Calculations on PbLaO₂Cl in P2₁/m, monoclinic with HSE06 yield a calculated electronic band gap of 4.24 eV.
With r2SCAN, we obtain for MgAu4Zn2Al in R-3m a real part of the relative permittivity at 633 nm of -17 and an imaginary permittivity ε″ at 633 nm of 24.
Calculations on Mg₂NiPt in I4/mmm, tetragonal with r2SCAN yield a Mg–Ni nearest-neighbor distance of 2.68 Å and a Mg–Pt nearest-neighbor distance of 2.68 Å.
With r2SCAN + SOC, we obtain for K₂ZnZr₂F₁₂·6H₂O in P2₁/c, monoclinic a valence-band spin splitting of 0.00 meV, a linear spin-splitting coefficient for holes of 0.00 eV Å, a spin splitting of the conduction band of 0.00 meV and a coefficient α of the linear-in-k spin splitting in the conduction band of 0.00 eV Å.